Simulation summary

DFT (r2SCAN) predicts that ReLuLaBaSiO3(001) surface (P4/nmm, tetragonal) has an E_surf of 0.7 J/m2.

an optimally tuned hybrid (PBE-based) predicts that HgSb2O6 (P-31m, trigonal) has a tuned short-range Hartree–Fock exchange fraction of 24.1 % and a second central moment of the Wannier function used in the tuning procedure of 0.88 Å².

r2SCAN+rVV10 gives Sr3SbBr3 (I4132, cubic) a ΔHf of -2.0 eV/atom.

r2SCANh predicts that the calcium zinc beryllium oxide Ca15Zn4BeO20 (P1, triclinic) has a ΔHf of -2.8 eV/atom.